Computed values

We ran DFT-HSE06 on Ti on Hf's site in HfO2 (Pca21) (remark: less sure for a partly filled d or f shell; the carriers may be the host's own; a charge may not be stable; the host's gap may be too narrow; this method missed its lab check) and found that its (+2/0) CTL above the VBM is 0.93 eV and its (+2/0) CTL below the CBM is 5.14 eV.